Simulation summary

Formula; Space group; expt.; Functional; Remark; Energy of formation [eV/atom]
Ti2PBr; P-6m2; -; SevenNet-l3i5 (machine-learned potential); -; -0.87
Cd6S4TeSe; Cm; -; r²SCAN; -; -0.62
orthorhombic ordered TiMo0.5W0.5Si4; C222, No. 21; -; PET-OMAD-S (machine-learned potential); -; -0.58
rhombohedral Ag2Cu2Al; R3m, No. 160; -; GGA-PBE; doubtful: it includes the strain energy of another functional's geometry; 0.04
tetragonal Ti2Nb2CN3; I4/mmm, No. 139; -; MS2; doubtful: it includes the strain energy of another functional's geometry; -1.29
monoclinic ordered W0.75Mo0.25SeTe0.5S0.5; Pm, No. 6; -; PET-OMat-S+D3(BJ) (machine-learned potential); -; -0.55
NbTaV2O8; Pm; -; GGA-PBE; -; -2.56
trigonal barium disilicide; -; BaSi2 (Pnma): formation enthalpy = -36.6 kcal/mol (298 K); RPBE; doubtful: it includes the strain energy of another functional's geometry; -0.32
monoclinic MgSn5O6; Pm, No. 6; -; PBE+D3(BJ); -; -1.52
D022 titanium trialuminide; -; formation enthalpy = -34 kcal/mol; DFT-LDA; doubtful: it includes the strain energy of another functional's geometry; -0.42
cubic ordered Mg0.5Zn0.5In2O4; F-43m, No. 216; -; rSCAN; doubtful: it includes the strain energy of another functional's geometry; -1.95
orthorhombic ordered NiSi0.5Ge0.5; Pmc21, No. 26; -; GGA-PBEsol; -; -0.45
rhombohedral boron nitride; -; formation enthalpy = -247.6 kJ/mol (r-BN (rhombohedral), 298 K, derived from measured w-BN to r-BN transformation enthalpy, transformation enthalpy calorimetry); rev-vdW-DF2; -; -1.37
orthorhombic AgCuS (silver copper sulfide); Cmcm, No. 63; -; revPBE+D3(BJ); doubtful: it includes the strain energy of another functional's geometry; -0.08
monoclinic ordered Sn0.2Si0.3Ge0.5; C2, No. 5; -; GGA-PBEsol; -; 0.04
monoclinic IrCoSi2; P21, No. 4; -; revPBE; doubtful: it includes the strain energy of another functional's geometry; -0.51